DFT results

| compound | system | theory | remark | O 1s binding energy shift in the initial-state approximation, relative to the O mean in the pristine film [eV] | defect-induced initial-state shift in the O 1s binding energy of the same atom [eV] |
|---|---|---|---|---|---|
| amorphous In-Ga oxide (In:Ga = 1:2) | O atom (bonded to 2 In and 2 Ga; 2.81 Å from the defect) at an O vacancy holding one H (charge -1; as H on metal; the missing O was bonded to 1 In and 3 Ga; nearest metals In at 2.0 Å, Ga at 2.1 Å, Ga at 2.2 Å, Ga at 2.4 Å and Ga at 3.2 Å) | r2SCAN | not checked against measurements; a learned potential made the glass; metals trap two of the electrons, and in HSE06 such forms are almost never as stable as charge +1; without the cell's charged background, about 0.2 eV higher per unit of positive charge; with the core hole its sign may differ | 0.56 | -0.03 |